Computed values

We ran RPBE ΔSCF on r2SCAN+rVV10 geometries on a surface Ru atom (bonded to H and 9 Ru, and to C of the adsorbate; 1.1 Å below the adsorbate-free surface's top heavy atom) beside intact adsorbed CoCp2 on Ru(0001), with a quarter layer of O in hcp hollows (2×2) (coverage 0.99 per nm²) (remark: its lab check passed, but had no case like this) and found that its core-level Ru 3d5/2 binding energy (from the Fermi level, calibrated to one measured line) is 279.66 eV and its core-level Ru 3d5/2 binding-energy shift (relative to the substrate's own line) is -0.34 eV.
We ran RPBE ΔSCF on r2SCAN+rVV10 geometries on a surface Ru atom (bonded to 6 Al and 4 Ru, and to Cl of the adsorbate; 0.2 Å above the adsorbate-free surface's top heavy atom; one of 4 alike) beside intact adsorbed MoCl5 on pristine RuAl(110) (coverage = 1.00/nm2) (remark: its lab check passed, but had no case like this; its calibration, in a metal, may not carry over; at best metastable, as a reacted form is lower) and found that its core-level Ru 3d5/2 binding energy (from the Fermi level, calibrated to one measured line) is 279.00 eV.